Simulation summary

Q: What does r2SCAN+D3(BJ) give for KLiMg₂As₂ in P4mm (remark: doubtful: it includes the strain energy of another functional's geometry)?
A: The enthalpy of formation is -0.76 eV atom⁻¹.

Q: What does HSE06 give for Ba4SiGeTe8 in Pm?
A: The enthalpy of formation is -1.23 eV atom⁻¹.

Task: estimate the r2SCAN+SOC result for La₂C₂P₄ClF in Pm.
Answer: enthalpy of formation -0.96 eV atom⁻¹

Task: estimate the r2SCAN result for Mo₄ZrN₄ in I4/m.
Answer: enthalpy of formation -0.58 eV atom⁻¹